Simulation summary

Within HSE06 hybrid DFT, the (100) surface of RhCo2Pt [I-4m2] (3.7 Å film) (remark: doubtful: it includes the strain energy of another functional's geometry) is found to have a surface energy σ of 1.82 J m-2. The (10-10) surface of Ti2Co3Si [P63/mmc] (4.1 Å film) was studied in r2SCAN meta-GGA, where its density of states N(E) averaged over approximately E$_F$ ± 0.2 eV equals 0.970 states/eV per atom. The neutral point defect V$_{\mathrm{Ni}}$ (site 5 of 8) in FePtPd$_2$Ni$_{12}$ [Pmm2] (32-atom supercell, elemental reference states) was studied in GGA-PBEsol, where its formation energy equals 1.20 eV. The neutral point defect V$_{\mathrm{Mg}}$ (next to 1 Ir, 3 Mg and 3 Pd) in Mg$_6$IrPd$_2$ [P$\bar{3}$m1] (36-atom supercell, elemental reference states) was studied in rev-vdW-DF2 (remark: doubtful: it includes the strain energy of another functional's geometry), where its formation energy equals 0.43 eV. Within HSE06 hybrid DFT, the (110) surface of NbAu4Ag [P4/mmm] (4.1 Å film) (remark: doubtful: it includes the strain energy of another functional's geometry) is found to have a surface energy σ of 1.21 J m-2. ordered Hf$_{0.75}$Zr$_{0.25}$Si$_2$ [Cm] was studied in PET-OMAD-S (machine-learned potential), where its arithmetic mean of the Voigt and Reuss shear moduli equals 91.45 GPa, its Hill Young's modulus E$_H$ equals 222.5 GPa, its largest normal-mode wavenumber at the simulation cell's Brillouin-zone center equals 437.8 cm^-1, its energy of mixing ΔE$_{mix}$ (reference states: HfSi$_2$ and ZrSi$_2$, both in space group Cmcm) equals 0.134 meV atom⁻¹, its Voigt-Reuss-Hill Poisson ratio ν$_{VRH}$ equals 0.217 and its speed of sound (longitudinal, polycrystalline) equals 5.861 km/s. NbW [Fd-3m] was studied in r2SCAN meta-GGA, where its average volume per atom equals 16.7 Å³ per atom. Within HSE12, a (1 1 0)-oriented surface of Sc$_3$Te$_4$ [C2/m] (11.6 Å thick layer) is found to have a calculated energy band gap of 0.00 eV. The point defect Sn$_{\mathrm{Cr}}$ in L12 CrPt$_3$ (substituted fraction x = 1/8) was studied in r2SCAN meta-GGA (remark: doubtful), where its ΔE$_{sub}$ equals -0.04 eV. Zn4SnPbGe2As8 [C2] was studied in r2SCAN meta-GGA, where its E$_f$ equals -0.20 eV per atom. Within r2SCAN meta-GGA, CuAg3Sn2S4Se2 [P1] (remark: doubtful: the gap is so narrow that the bands may be inverted) is found to have a m$_h$* (harmonic average over directions) of 0.170 m_0. Within r2SCAN meta-GGA, Hg substituting for Al (site 2 of 3) in GaAlP2 [C2] (1 in 9) is found to have a ΔE$_{sub}$ of 2.70 eV. Within HSE06 hybrid DFT, the (100) surface of Zn2In3 [P4/mbm] (7.2 Å film) is found to have a calculated energy band gap of 0.00 eV. The point defect Fe$_{\mathrm{Mn}}$ in Mg$_3$MnO$_4$ [Cmmm] (substituted fraction x = 1/8) was studied in N12, where its net μ$_{spin}$ per cell equals 1 μ_B and its largest atomic spin magnetic moment equals 4.331 μ_B. The neutral point defect V$_{\mathrm{Pt}}$ in Ba$_2$PtSi [R3m] (28-atom supercell, elemental reference states) was studied in GGA-PBEsol, where its formation energy equals 2.47 eV. EuZnIn [Imm2] was studied in GGA-PBEsol, where its E$_f$ equals -0.44 eV per atom. Within HISS, a (0 1 0)-oriented surface of PbBiO$_2$F [P2$_1$/m] (7.7 Å thick layer) (remark: doubtful: it includes the strain energy of another functional's geometry) is found to have a surface energy σ of 0.24 J m-2. A sheet of Mo5S7SeTe2 [Cm] (2 layers) was studied in HSE06+D3(BJ) (remark: doubtful), where its electron affinity equals 4.16 eV. A (101) film of Rh5Zn (about 10 Å thick ({331} on the underlying cubic axes), with Pt for the outermost Rh) was studied in r2SCAN meta-GGA, where its density of states N(E) averaged over approximately E$_F$ ± 0.2 eV equals 1.192 states/eV per atom. Within HSE06 hybrid DFT, the (100) surface of Sr2Ag2NiO2Se2 [I4/mmm] (4.0 Å film) is found to have a density of states N(E) averaged over approximately E$_F$ ± 0.2 eV of 0.170 states/eV per atom, a near-E$_F$ spin polarization of -53.18 % and a largest atomic spin magnetic moment of 1.470 μ_B. Within BEEF-vdW, the point defect Sb$_{\mathrm{W}}$ in WAlO$_4$ [C2/m] (substituted fraction x = 1/6) (remark: doubtful: it includes the strain energy of another functional's geometry) is found to have a ΔE$_{sub}$ of 2.68 eV. Sn2Ge5 [P1] was studied in r²SCAN+SOC, where its density of states N(E) averaged over approximately E$_F$ ± 0.4 eV equals 0.043 states/eV per atom. A (11$\bar{2}$0)-oriented surface of La$_2$PtPd [R$\bar{3}$m] (8.4 Å thick layer) was studied in HISS, where its WF equals 3.25 eV. The neutral point defect V$_{\mathrm{Fe}}$ in Fe$_2$Pd$_9$Ni [P4/mmm] (48-atom supercell, elemental reference states) was studied in r2SCAN meta-GGA, where its formation energy equals 1.67 eV. Within DFT-LDA, a (1 1 0)-oriented surface of In$_2$GeSTe$_2$ [I4mm] (11.8 Å thick layer) is found to have a WF of 4.41 eV. Within WC, the (100) surface of CoPt3 [I4/mmm] (3.8 Å film) is found to have a WF of 5.20 eV. Within vdW-DF-C09, the (010) surface of Mg5VRh6 [Cmmm] (12.9 Å film) is found to have a WF of 3.73 eV. A (1 0 0)-oriented surface of ordered PbS$_{0.75}$Se$_{0.25}$ [P2$_1$/m] (7.9 Å thick layer) was studied in DFT-LDA (remark: doubtful: it includes the strain energy of another functional's geometry), where its surface energy σ equals 0.51 J m-2. Within rev-vdW-DF2, the point defect Re$_{\mathrm{Nb}}$ in WNbS$_4$ [P$\bar{6}$m2] (substituted fraction x = 1/4) is found to have a density of states N(E) averaged over approximately E$_F$ ± 0.4 eV of 0.200 states/eV per atom. A (10$\bar{1}$0)-oriented surface of Hf$_3$Zr$_3$AuSb$_2$ [P$\bar{6}$2m] (20.0 Å thick layer) was studied in GGA-PBEsol, where its density of states N(E) averaged over approximately E$_F$ ± 0.2 eV equals 0.881 states/eV per atom. Within BEEF-vdW, Ni$_5$Ge [Cmme] is found to have a density of states N(E) averaged over approximately E$_F$ ± 0.4 eV of 1.324 states/eV per atom, a near-E$_F$ spin polarization of -18.75 % and a largest atomic spin magnetic moment of 0.257 μ_B. The point defect Ni$_{\mathrm{Pt}}$ (next to 1 Al, 2 Ge, 4 Pt and 4 Sc) in Sc$_2$Pt$_4$AlGe [Amm2] (substituted fraction x = 1/12) was studied in r²SCAN+rVV10, where its density of states N(E) averaged over approximately E$_F$ ± 0.4 eV equals 0.303 states/eV per atom.